tetragonal Tl6SI4 [P4/mnc], In_Tl defect (site 1 of 2), 1 of 24 replaced by SOGGA (remark: doubtful: it includes the strain energy of another functional's geometry) => substitution energy 0.32 eV
Ca2V2O7 [C2/m], (110) surface, 11.2 Å film by HISS => CBM depth below vacuum 2.76 eV